Relaxed structures from a DFT study of S on C's site at the 30° Shockley partial in C (Fd-3m)

They can include metastable forms and reference structures, such as a clean host or a free molecule. Learned potentials proposed many of the starting structures, and made any amorphous part.

The defect in the perfect supercell (C575S, charge -1, net moment 1 μB), relaxed in r2SCAN:
576
Lattice="13.0796 -12.3316 0 13.0796 12.3316 0 0 0 10.0687" pbc="T T T"
C 13.078 -10.792 -0.001
C 14.529 -10.278 0.002
C 10.17 -8.737 0
C 14.524 -8.738 0.005
C 11.621 -8.223 0.002
C 15.972 -8.225 0.009
C 7.267 -6.681 -0.001
C 11.619 -6.681 0.004
C 15.96 -6.685 0.018
C 8.717 -6.166 0.001
C 13.068 -6.167 0.007
C 17.396 -6.171 0.027
C 8.717 -4.624 0.001
C 13.063 -4.624 0.009
C 10.167 -4.11 0.003
C 14.508 -4.111 0.015
C 5.816 -2.567 -0.001
C 10.169 -2.567 0.003
C 14.517 -2.569 0.01
C 18.854 -2.567 0.021
C 7.267 -2.052 0
C 11.62 -2.054 0.004
C 15.969 -2.054 0.012
C 20.334 -2.051 0.002
C 7.267 -0.51 0.001
C 11.623 -0.513 0.002
C 15.978 -0.513 0.006
C 20.334 -0.512 0.004
C 4.361 0.002 0.001
C 8.719 0.004 0.001
C 13.076 0 0.003
C 17.433 0.001 0.005
C 4.358 1.543 0.003
C 8.72 1.547 0.001
C 13.08 1.541 0
C 17.437 1.541 0.002
C 5.811 2.059 0.004
C 14.534 2.055 0
C 18.891 2.055 0.001
C 5.806 3.599 0.007
C 18.893 3.596 -0.001
C 7.26 4.118 0.005
C 20.346 4.109 -0.001
C 7.246 5.661 0.012
C 8.725 6.151 0.001
C 17.35 -4.622 0.06
C 18.764 -4.111 0.078
C 8.761 7.666 0.057
C 21.07 -2.574 1.249
C 22.525 -2.061 1.247
C 10.909 6.161 1.248
C 10.916 7.704 1.243
C 12.368 8.219 1.248
C 12.359 9.76 1.248
C 12.35 -10.279 1.258
C 12.347 -8.737 1.261
C 16.705 -8.736 1.266
C 9.443 -8.223 1.259
C 13.797 -8.223 1.264
C 9.443 -6.681 1.26
C 13.791 -6.682 1.269
C 18.146 -6.68 1.275
C 6.542 -6.166 1.257
C 10.893 -6.167 1.262
C 15.236 -6.168 1.276
C 19.602 -6.165 1.274
C 6.542 -4.623 1.257
C 10.891 -4.624 1.263
C 15.221 -4.624 1.286
C 19.585 -4.628 1.284
C 7.992 -4.109 1.259
C 12.34 -4.111 1.267
C 16.655 -4.112 1.296
C 21.064 -4.116 1.257
C 3.639 -2.567 1.255
C 7.992 -2.567 1.259
C 12.344 -2.569 1.265
C 16.689 -2.568 1.277
C 5.09 -2.053 1.257
C 9.444 -2.053 1.26
C 13.796 -2.055 1.267
C 18.147 -2.05 1.275
C 0.729 -0.514 1.255
C 5.088 -0.511 1.259
C 9.445 -0.511 1.26
C 13.801 -0.514 1.263
C 18.156 -0.511 1.268
C 22.525 -0.517 1.252
C 2.181 0 1.257
C 6.54 0.003 1.26
C 10.898 0.001 1.259
C 15.255 0.001 1.264
C 19.613 0.003 1.262
C 23.979 -0.003 1.253
C 2.178 1.541 1.26
C 6.539 1.545 1.261
C 10.9 1.542 1.257
C 15.259 1.541 1.26
C 19.616 1.542 1.261
C 23.977 1.538 1.256
C 3.63 2.056 1.262
C 7.992 2.059 1.26
C 12.355 2.055 1.257
C 16.712 2.055 1.26
C 21.071 2.053 1.257
C 7.991 3.6 1.261
C 12.358 3.595 1.254
C 16.715 3.596 1.257
C 21.071 3.595 1.258
C 5.078 4.111 1.268
C 9.451 4.105 1.259
C 13.812 4.109 1.254
C 18.168 4.11 1.257
C 9.453 5.636 1.257
C 13.817 5.651 1.251
C 18.17 5.652 1.256
C 15.269 6.165 1.253
C 15.272 7.707 1.252
C 16.721 8.222 1.254
C 13.812 10.276 1.251
C 13.078 -10.791 2.516
C 14.531 -10.277 2.519
C 10.17 -8.737 2.518
C 14.527 -8.736 2.522
C 11.621 -8.223 2.52
C 15.979 -8.221 2.526
C 7.267 -6.68 2.517
C 11.618 -6.681 2.522
C 15.973 -6.68 2.531
C 8.717 -6.166 2.518
C 13.066 -6.167 2.526
C 17.426 -6.166 2.534
C 8.716 -4.624 2.518
C 13.062 -4.624 2.53
C 17.418 -4.625 2.54
C 5.818 -4.109 2.515
C 10.166 -4.11 2.521
C 14.508 -4.111 2.535
C 18.88 -4.113 2.542
C 5.816 -2.567 2.516
C 10.168 -2.568 2.52
C 14.519 -2.568 2.529
C 18.885 -2.57 2.528
C 23.257 -2.572 2.505
C 2.913 -2.054 2.513
C 7.267 -2.052 2.518
C 11.62 -2.055 2.521
C 15.973 -2.053 2.531
C 20.343 -2.059 2.515
C 2.91 -0.512 2.515
C 7.267 -0.511 2.518
C 11.623 -0.514 2.519
C 15.979 -0.513 2.525
C 20.343 -0.516 2.516
C 24.708 -0.516 2.511
C 0.002 -0.001 2.513
C 4.362 0.003 2.518
C 8.719 0.003 2.518
C 13.076 0 2.519
C 17.434 0.001 2.524
C 21.799 -0.003 2.513
C 4.359 1.544 2.52
C 8.72 1.544 2.518
C 13.08 1.54 2.516
C 17.438 1.542 2.52
C 21.798 1.538 2.515
C 5.812 2.059 2.521
C 10.175 2.053 2.516
C 14.534 2.054 2.517
C 18.892 2.055 2.518
C 23.251 2.053 2.515
C 5.81 3.599 2.524
C 10.178 3.591 2.514
C 14.538 3.595 2.513
C 18.893 3.596 2.517
C 7.265 4.113 2.522
C 11.633 4.108 2.511
C 15.991 4.11 2.514
C 20.346 4.109 2.517
C 11.637 5.649 2.506
C 7.262 5.653 2.525
C 15.995 5.651 2.512
C 8.722 6.161 2.511
C 13.092 6.164 2.507
C 17.446 6.166 2.513
C 8.717 7.704 2.508
C 13.097 7.707 2.504
C 17.448 7.708 2.513
C 10.182 8.218 2.5
C 14.547 8.221 2.507
C 14.542 9.763 2.509
C 11.632 10.274 2.507
C 12.351 -10.277 3.775
C 12.349 -8.736 3.778
C 16.71 -8.733 3.783
C 9.443 -8.223 3.776
C 13.8 -8.222 3.781
C 9.442 -6.681 3.777
C 13.797 -6.68 3.784
C 18.162 -6.677 3.79
C 6.541 -6.166 3.775
C 10.892 -6.167 3.78
C 15.249 -6.166 3.788
C 6.542 -4.623 3.775
C 10.89 -4.624 3.781
C 15.245 -4.625 3.791
C 19.619 -4.624 3.795
C 7.992 -4.109 3.777
C 12.338 -4.111 3.783
C 16.703 -4.111 3.796
C 21.082 -4.114 3.763
C 3.641 -2.567 3.771
C 7.992 -2.567 3.777
C 12.344 -2.568 3.782
C 16.706 -2.569 3.788
C 21.077 -2.572 3.771
C 5.091 -2.052 3.774
C 9.443 -2.053 3.778
C 13.797 -2.054 3.783
C 18.163 -2.057 3.788
C 22.533 -2.058 3.765
C 0.731 -0.513 3.771
C 5.089 -0.51 3.776
C 9.445 -0.512 3.777
C 13.801 -0.513 3.78
C 18.163 -0.516 3.782
C 22.529 -0.517 3.769
C 2.183 0.002 3.774
C 6.541 0.004 3.777
C 10.899 0 3.776
C 15.255 0.001 3.781
C 19.619 -0.003 3.777
C 23.982 -0.002 3.77
C 2.18 1.543 3.777
C 6.54 1.546 3.779
C 10.902 1.538 3.774
C 15.259 1.541 3.777
C 19.619 1.54 3.776
C 23.979 1.54 3.773
C 3.633 2.058 3.779
C 7.994 2.059 3.778
C 12.356 2.053 3.773
C 16.713 2.055 3.777
C 21.072 2.053 3.774
C 7.995 3.6 3.778
C 12.361 3.593 3.769
C 16.716 3.596 3.774
C 21.071 3.595 3.775
C 5.084 4.114 3.785
C 9.453 4.107 3.77
C 13.815 4.108 3.769
C 18.168 4.111 3.774
C 9.455 5.649 3.765
C 13.822 5.65 3.765
C 18.17 5.652 3.773
C 6.54 6.168 3.789
C 10.914 6.163 3.761
C 15.273 6.165 3.767
C 10.921 7.707 3.752
C 15.279 7.708 3.765
C 12.375 8.22 3.756
C 16.725 8.222 3.769
C 12.366 9.762 3.762
C 13.816 10.277 3.767
C 13.08 -10.79 5.033
C 14.532 -10.275 5.035
C 10.17 -8.737 5.034
C 14.529 -8.734 5.039
C 11.622 -8.222 5.036
C 15.982 -8.219 5.042
C 7.266 -6.68 5.034
C 11.619 -6.681 5.038
C 15.979 -6.678 5.045
C 8.717 -6.166 5.035
C 13.069 -6.167 5.04
C 8.716 -4.624 5.036
C 13.067 -4.624 5.04
C 5.817 -4.109 5.033
C 10.166 -4.11 5.038
C 14.517 -4.111 5.043
C 5.816 -2.567 5.034
C 10.168 -2.567 5.037
C 14.523 -2.569 5.042
C 18.895 -2.572 5.05
C 23.271 -2.57 5.017
C 2.915 -2.052 5.029
C 7.267 -2.052 5.035
C 11.62 -2.054 5.038
C 15.979 -2.055 5.044
C 20.353 -2.06 5.037
C 2.912 -0.511 5.032
C 7.267 -0.51 5.036
C 11.623 -0.514 5.037
C 15.982 -0.514 5.039
C 20.348 -0.517 5.034
C 24.713 -0.514 5.027
C 0.005 0.001 5.03
C 4.363 0.004 5.035
C 8.719 0.004 5.036
C 13.077 0 5.037
C 17.437 -0.002 5.039
C 21.802 -0.002 5.03
C 4.361 1.546 5.037
C 8.721 1.545 5.035
C 13.081 1.54 5.034
C 17.439 1.54 5.036
C 21.799 1.539 5.032
C 5.814 2.061 5.039
C 10.178 2.052 5.03
C 14.534 2.054 5.034
C 18.892 2.056 5.033
C 23.252 2.054 5.032
C 5.814 3.603 5.042
C 10.182 3.589 5.026
C 14.539 3.595 5.03
C 18.893 3.596 5.032
C 7.27 4.118 5.041
C 11.639 4.106 5.024
C 15.991 4.11 5.031
C 20.346 4.11 5.033
C 11.651 5.646 5.016
C 7.273 5.659 5.045
C 15.995 5.651 5.029
C 8.738 6.162 5.02
C 13.103 6.163 5.017
C 17.446 6.166 5.031
C 8.748 7.706 4.994
C 13.119 7.707 5.009
C 17.448 7.708 5.03
C 10.211 8.22 5.002
C 14.558 8.221 5.017
C 14.547 9.764 5.024
C 11.641 10.277 5.021
C 17.436 -6.163 5.05
C 17.435 -4.623 5.055
C 18.899 -4.11 5.063
C 10.992 7.709 6.24
C 12.352 -10.276 6.292
C 12.349 -8.736 6.294
C 16.71 -8.731 6.3
C 9.444 -8.222 6.293
C 13.8 -8.222 6.297
C 9.443 -6.681 6.294
C 13.796 -6.68 6.298
C 18.164 -6.672 6.31
C 6.541 -6.166 6.292
C 10.893 -6.166 6.296
C 15.246 -6.166 6.301
C 19.625 -6.155 6.312
C 6.542 -4.623 6.292
C 10.892 -4.624 6.296
C 15.239 -4.624 6.299
C 19.642 -4.628 6.342
C 7.992 -4.109 6.294
C 12.342 -4.111 6.298
C 16.686 -4.112 6.304
C 21.14 -4.115 6.252
C 3.64 -2.567 6.289
C 7.992 -2.567 6.294
C 12.345 -2.568 6.297
C 16.702 -2.57 6.303
C 21.096 -2.575 6.289
C 5.09 -2.052 6.292
C 9.443 -2.053 6.295
C 13.798 -2.055 6.299
C 18.16 -2.058 6.306
C 22.545 -2.056 6.28
C 0.734 -0.511 6.288
C 5.089 -0.51 6.293
C 9.445 -0.511 6.295
C 13.802 -0.514 6.296
C 18.162 -0.516 6.298
C 22.533 -0.514 6.285
C 2.184 0.003 6.291
C 6.541 0.006 6.295
C 10.898 0.001 6.294
C 15.256 0 6.297
C 19.616 0.004 6.29
C 23.985 0.001 6.287
C 2.181 1.544 6.294
C 6.541 1.548 6.297
C 10.902 1.542 6.292
C 15.259 1.541 6.294
C 19.617 1.543 6.29
C 23.98 1.541 6.29
C 3.633 2.059 6.296
C 7.994 2.063 6.296
C 12.356 2.055 6.291
C 16.713 2.054 6.293
C 21.072 2.054 6.29
C 7.998 3.608 6.297
C 12.361 3.594 6.287
C 16.716 3.596 6.291
C 21.072 3.595 6.292
C 5.085 4.118 6.303
C 9.463 4.103 6.278
C 13.815 4.109 6.287
C 18.168 4.11 6.291
C 9.484 5.63 6.261
C 13.822 5.65 6.282
C 18.17 5.652 6.291
C 10.941 6.159 6.264
C 15.272 6.165 6.286
C 15.275 7.707 6.284
C 12.41 8.219 6.255
C 16.723 8.222 6.288
C 12.377 9.764 6.275
C 13.821 10.28 6.283
C 8.972 7.679 7.367
C 23.287 -2.567 7.524
C 2.913 -2.053 7.548
C 20.34 -2.045 7.544
C 2.91 -0.512 7.55
C 20.338 -0.504 7.54
C 24.716 -0.511 7.544
C 0.006 0.002 7.547
C 21.8 0 7.544
C 21.799 1.539 7.548
C 23.252 2.054 7.549
C 10.181 3.597 7.546
C 14.538 3.596 7.548
C 11.637 4.109 7.544
C 15.991 4.11 7.549
C 11.648 5.65 7.536
C 15.994 5.651 7.547
C 8.788 6.162 7.506
C 13.098 6.164 7.54
C 17.445 6.166 7.549
C 13.107 7.706 7.535
C 17.446 7.708 7.548
C 10.302 8.22 7.473
C 14.55 8.221 7.543
C 14.543 9.764 7.544
C 11.646 10.282 7.537
C 13.081 -10.789 7.55
C 14.531 -10.276 7.553
C 10.171 -8.736 7.551
C 14.527 -8.736 7.555
C 11.622 -8.222 7.553
C 15.977 -8.223 7.558
C 7.266 -6.68 7.551
C 11.62 -6.68 7.554
C 15.97 -6.681 7.561
C 8.717 -6.166 7.552
C 13.07 -6.166 7.557
C 17.414 -6.168 7.566
C 8.717 -4.624 7.553
C 13.066 -4.624 7.557
C 17.384 -4.625 7.562
C 5.817 -4.109 7.55
C 10.167 -4.11 7.554
C 14.514 -4.111 7.56
C 18.819 -4.114 7.594
C 5.816 -2.566 7.551
C 10.169 -2.567 7.554
C 14.521 -2.569 7.558
C 18.875 -2.574 7.574
C 7.267 -2.052 7.552
C 11.621 -2.054 7.555
C 15.974 -2.055 7.56
C 7.267 -0.509 7.553
C 11.623 -0.513 7.553
C 15.98 -0.514 7.557
C 4.362 0.004 7.552
C 8.719 0.005 7.553
C 13.077 0 7.554
C 17.434 -0.001 7.556
C 4.36 1.546 7.554
C 8.721 1.548 7.553
C 13.08 1.541 7.551
C 17.438 1.54 7.553
C 5.814 2.064 7.556
C 10.176 2.057 7.55
C 14.534 2.055 7.551
C 18.891 2.054 7.551
C 5.812 3.608 7.56
C 18.893 3.596 7.55
C 7.27 4.133 7.561
C 20.346 4.109 7.551
C 7.272 5.7 7.566
S 20.965 -4.267 8.624
C 12.352 -10.276 8.809
C 12.349 -8.736 8.812
C 16.7 -8.742 8.817
C 9.444 -8.223 8.81
C 13.799 -8.222 8.815
C 9.443 -6.681 8.811
C 13.794 -6.681 8.817
C 18.119 -6.7 8.831
C 6.541 -6.166 8.809
C 10.893 -6.167 8.813
C 15.241 -6.167 8.822
C 19.546 -6.168 8.85
C 6.542 -4.623 8.809
C 10.892 -4.624 8.813
C 15.23 -4.624 8.825
C 7.992 -4.109 8.811
C 12.342 -4.111 8.816
C 16.666 -4.111 8.834
C 3.639 -2.567 8.807
C 7.992 -2.567 8.811
C 12.345 -2.569 8.815
C 16.69 -2.569 8.824
C 21.066 -2.471 8.802
C 5.09 -2.052 8.809
C 9.444 -2.053 8.812
C 13.796 -2.055 8.816
C 18.146 -2.055 8.825
C 22.534 -2.052 8.797
C 0.731 -0.514 8.806
C 5.089 -0.51 8.81
C 9.445 -0.511 8.812
C 13.801 -0.514 8.814
C 18.157 -0.513 8.816
C 22.534 -0.513 8.8
C 2.181 0 8.809
C 6.541 0.006 8.811
C 10.898 0.002 8.811
C 15.255 0 8.814
C 19.613 0 8.809
C 23.985 0.003 8.803
C 2.177 1.54 8.811
C 6.54 1.548 8.813
C 10.901 1.543 8.809
C 15.259 1.541 8.811
C 19.616 1.54 8.81
C 23.981 1.542 8.807
C 3.627 2.053 8.814
C 7.994 2.065 8.812
C 12.355 2.055 8.809
C 16.712 2.055 8.811
C 21.071 2.052 8.808
C 7.994 3.61 8.812
C 12.359 3.596 8.805
C 16.715 3.596 8.809
C 21.071 3.594 8.809
C 5.066 4.104 8.821
C 9.454 4.117 8.804
C 13.813 4.11 8.806
C 18.168 4.11 8.809
C 9.468 5.66 8.794
C 13.818 5.651 8.803
C 18.169 5.652 8.808
C 10.922 6.165 8.796
C 15.269 6.165 8.805
C 10.94 7.702 8.784
C 15.272 7.707 8.804
C 12.379 8.219 8.799
C 16.721 8.222 8.806
C 12.364 9.762 8.8
C 13.814 10.277 8.804
C 19.332 -4.65 8.939
C 5.817 -4.109 10.067
C 23.251 -2.575 10.057
C 2.912 -2.054 10.065
C 2.909 -0.513 10.067
C 24.707 -0.516 10.062
C 0.001 -0.002 10.065
C 21.797 -0.003 10.064
C 21.798 1.538 10.067
C 10.175 2.058 10.067
C 23.251 2.053 10.067
C 10.178 3.598 10.064
C 14.537 3.596 10.066
C 11.633 4.11 10.063
C 15.99 4.11 10.066
C 11.639 5.65 10.059
C 15.993 5.651 10.064
C 13.092 6.164 10.061
C 17.445 6.166 10.066
C 13.097 7.706 10.059
C 17.446 7.708 10.065
C 10.188 8.216 10.054
C 14.546 8.221 10.062
C 14.541 9.763 10.063
C 11.63 10.272 10.057
